First-principles data

Within a collision-limit estimate on ωB97M(2)//PBE0-D3(BJ), the gas-phase reaction MgMeCl → MgCl + Me (remark: not checked against measurements) is found to have a log10 of an upper bound on the high-pressure rate constant in s⁻¹ (200 °C) of -11.5, a log10 of an upper bound on the high-pressure rate constant in s⁻¹ (300 °C) of -6.5 and a log10 of an upper bound on the high-pressure rate constant in s⁻¹ (400 °C) of -2.9.

the gas-phase reaction YCp2(SMe) → YCp2 + SMe was studied in a collision-limit estimate on PBE0-D3(BJ) (remark: not checked against measurements), where its log10 of an upper bound on the high-pressure rate constant in s⁻¹ (200 °C) equals -22.7, its log10 of an upper bound on the high-pressure rate constant in s⁻¹ (300 °C) equals -15.4 and its log10 of an upper bound on the high-pressure rate constant in s⁻¹ (400 °C) equals -10.3.

Within a collision-limit estimate on CCSD(T)//PBE0-D3(BJ), the gas-phase reaction BH2(OH) → BH(OH) + H (remark: not checked against measurements) is found to have a log10 of an upper bound on the high-pressure rate constant in s⁻¹ (200 °C) of -31.3, a log10 of an upper bound on the high-pressure rate constant in s⁻¹ (300 °C) of -22.9 and a log10 of an upper bound on the high-pressure rate constant in s⁻¹ (400 °C) of -17.0.

the gas-phase reaction PCl2(OiPr) → PCl2 + OiPr was studied in a collision-limit estimate on ωB97M-V//PBE0-D3(BJ) (remark: not checked against measurements), where its log10 of an upper bound on the high-pressure rate constant in s⁻¹ (200 °C) equals -21.6, its log10 of an upper bound on the high-pressure rate constant in s⁻¹ (300 °C) equals -14.3 and its log10 of an upper bound on the high-pressure rate constant in s⁻¹ (400 °C) equals -9.2.

Within a collision-limit estimate on ωB97M-V//PBE0-D3(BJ), the gas-phase reaction ZnMe(OCH2CF3) → ZnMe + OCH2CF3 (remark: not checked against measurements) is found to have a log10 of an upper bound on the high-pressure rate constant in s⁻¹ (200 °C) of -24.6, a log10 of an upper bound on the high-pressure rate constant in s⁻¹ (300 °C) of -17.1 and a log10 of an upper bound on the high-pressure rate constant in s⁻¹ (400 °C) of -11.8.

Within a collision-limit estimate on ωB97M(2)//PBE0-D3(BJ), the gas-phase reaction BCl3(thf) → BCl3 + THF (thf: tetrahydrofuran) (remark: not checked against measurements) is found to have a log10 of an upper bound on the high-pressure rate constant in s⁻¹ (200 °C) of 10.3, a log10 of an upper bound on the high-pressure rate constant in s⁻¹ (300 °C) of 11.7 and a log10 of an upper bound on the high-pressure rate constant in s⁻¹ (400 °C) of 12.7.

the gas-phase reaction Pd(PMe3)2 → Pd(PMe3) + PMe3 was studied in a collision-limit estimate on r2SCAN-D4//PBE0-D3(BJ) (remark: not checked against measurements), where its log10 of an upper bound on the high-pressure rate constant in s⁻¹ (200 °C) equals -0.6, its log10 of an upper bound on the high-pressure rate constant in s⁻¹ (300 °C) equals 2.7 and its log10 of an upper bound on the high-pressure rate constant in s⁻¹ (400 °C) equals 5.0.

Within a collision-limit estimate on PBE0-D3(BJ), the gas-phase reaction ZnCl(NH2) → ZnCl + NH2 (remark: not checked against measurements) is found to have a log10 of an upper bound on the high-pressure rate constant in s⁻¹ (200 °C) of -18.9, a log10 of an upper bound on the high-pressure rate constant in s⁻¹ (300 °C) of -12.6 and a log10 of an upper bound on the high-pressure rate constant in s⁻¹ (400 °C) of -8.1.

Within a collision-limit estimate on ωB97M(2)//PBE0-D3(BJ), the gas-phase reaction GeMe3(NiPr2) → GeMe3 + NiPr2 (remark: not checked against measurements) is found to have a log10 of an upper bound on the high-pressure rate constant in s⁻¹ (200 °C) of -14.1, a log10 of an upper bound on the high-pressure rate constant in s⁻¹ (300 °C) of -8.2 and a log10 of an upper bound on the high-pressure rate constant in s⁻¹ (400 °C) of -4.0.

the gas-phase reaction As(SiMe3)Cl2 → AsCl2 + SiMe3 was studied in a collision-limit estimate on ωB97M(2)//PBE0-D3(BJ) (remark: not checked against measurements), where its log10 of an upper bound on the high-pressure rate constant in s⁻¹ (200 °C) equals -10.9, its log10 of an upper bound on the high-pressure rate constant in s⁻¹ (300 °C) equals -5.7 and its log10 of an upper bound on the high-pressure rate constant in s⁻¹ (400 °C) equals -2.0.

the gas-phase reaction Ni(CO)3(PMe3) → Ni(CO)3 + PMe3 was studied in a collision-limit estimate on ωB97M(2)//PBE0-D3(BJ) (remark: not checked against measurements), where its log10 of an upper bound on the high-pressure rate constant in s⁻¹ (200 °C) equals -1.7, its log10 of an upper bound on the high-pressure rate constant in s⁻¹ (300 °C) equals 1.9 and its log10 of an upper bound on the high-pressure rate constant in s⁻¹ (400 °C) equals 4.4.

Within a collision-limit estimate on r2SCAN-D4//PBE0-D3(BJ), the gas-phase reaction SiF4(py) → SiF4 + pyridine (py: pyridine) (remark: not checked against measurements) is found to have a log10 of an upper bound on the high-pressure rate constant in s⁻¹ (200 °C) of 12.9.